Calculated properties

r²SCAN predicts that Hf2Pd9Te [P4/mmm, No. 123] has a 5d-projected local density of states at the Fermi level per eV per hafnium atom of 0.34, a 4d-projected local density of states at the Fermi level per eV per palladium atom of 0.30, a 5s-projected local density of states at the Fermi level per eV per tellurium atom of 0.027 and a 5p-projected local density of states at the Fermi level per eV per tellurium atom of 1.44.
r²SCAN gives Eu2ZnVO2S2 [P3m1, No. 156] a 5d-projected local density of states at the Fermi level per eV per europium atom of 0.042, a 4f-projected local density of states at the Fermi level per eV per europium atom of 1.07, a 3d-projected local density of states at the Fermi level per eV per zinc atom of 0.001, a 3d-projected local density of states at the Fermi level per eV per vanadium atom of 0.26, a 2p-projected local density of states at the Fermi level per eV per oxygen atom of 0.031 and a 3p-projected local density of states at the Fermi level per eV per sulfur atom of 0.010.
r²SCAN predicts that HfMnB4 [P6/mmm, No. 191] has a 5d-projected local density of states at the Fermi level per eV per hafnium atom of 0.16, a 3d-projected local density of states at the Fermi level per eV per manganese atom of 0.33 and a 2p-projected local density of states at the Fermi level per eV per boron atom of 0.054.
r²SCAN gives Hf3TaB4 [Pm, No. 6] a 5d-projected local density of states at the Fermi level per eV per hafnium atom of 0.55, a 5d-projected local density of states at the Fermi level per eV per tantalum atom of 0.64 and a 2p-projected local density of states at the Fermi level per eV per boron atom of 0.083.
r²SCAN gives Zr3ZnC2 [P6_3/mmc, No. 194] a 4d-projected local density of states at the Fermi level per eV per zirconium atom of 0.54, a 3d-projected local density of states at the Fermi level per eV per zinc atom of 0.012 and a 2p-projected local density of states at the Fermi level per eV per carbon atom of 0.10.
r²SCAN predicts that HfZnGa [C2/m, No. 12] has a 5d-projected local density of states at the Fermi level per eV per hafnium atom of 0.68, a 3d-projected local density of states at the Fermi level per eV per zinc atom of 0.016, a 4s-projected local density of states at the Fermi level per eV per gallium atom of 0.015 and a 4p-projected local density of states at the Fermi level per eV per gallium atom of 0.14.
r²SCAN predicts that Ti2WSn [P4/mmm, No. 123] has a 3d-projected local density of states at the Fermi level per eV per titanium atom of 0.49, a 5d-projected local density of states at the Fermi level per eV per tungsten atom of 0.28, a 5s-projected local density of states at the Fermi level per eV per tin atom of 0.003 and a 5p-projected local density of states at the Fermi level per eV per tin atom of 0.025.
r²SCAN gives Y5Ge2O12 [C2/m, No. 12] a 4d-projected local density of states at the Fermi level per eV per yttrium atom of 0.042, a 4s-projected local density of states at the Fermi level per eV per germanium atom of 0.001, a 4p-projected local density of states at the Fermi level per eV per germanium atom of 0.002 and a 2p-projected local density of states at the Fermi level per eV per oxygen atom of 0.66.